crystal  symmetry  functional  total magnetic moment per atom [μ_B/atom]
Li6Zn3(BO3)4  P-1  DFT-r2SCAN  0.00